| formula | symmetry | case | method | surface energy [J/m2] |
|---|---|---|---|---|
| orthorhombic NbV<sub>2</sub>B<sub>4</sub> (niobium vanadium boride) | Immm | (011) slab, B termination above B and V | r2SCAN meta-GGA | 3.8 |
| BiMgVO5 | P21/c | (10-2) surface, ending in O over BiO, O, V, Mg and O | r2SCAN meta-GGA | 0.7 |
| CsO$_8$P$_2$Ta(001) slab | C2/m, monoclinic | outermost layer a half-occupied layer of Cs, subsurface O | r2SCAN meta-GGA | 0.2 |
| WC-type ZrSe (0001) | P-6m2 | half a plane of Se termination above Zr | r2SCAN meta-GGA | 1.6 |